First-principles data

crystal & functional & theoretical density [g/cm3] & energy relative to competing phases [meV/atom] & cohesive energy per atom [eV atom⁻¹] & experiment \\
\hline
gamma-TeO$_2$ & PBE & 5.18 & 10 & 3.86 & TeO2 (P41212): cohesive energy 3.57 eV per atom (heats of formation); TeO2 (tetragonal, P41212): density 5.99 g/cm³ (298 K, X-ray density) \\